{"compound": "Bi2TiFeO6", "space_group": "Amm2, No. 38", "method": "DFT-LDA", "calculated band gap E_g [eV]": 0.00}
{"compound": "InSc5GaN7", "space_group": "Cm, No. 8", "method": "PET-OMat-S+D3(BJ) (machine-learned potential)", "volume per atom [Å³ per atom]": 11.2}
{"compound": "GeSiO4", "space_group": "Cmmm, No. 65", "system": "+0.8% [100] uniaxial strain", "method": "GLLB-SC", "harmonic mean of the directional hole effective masses [mₑ]": 1.175}
{"compound": "FeCo2Ni", "space_group": "C2/m, No. 12", "system": "uniaxial [010] strain of +3%, laterally clamped", "method": "GGA-PBE", "net magnetic moment μ [μB per atom]": 1.68}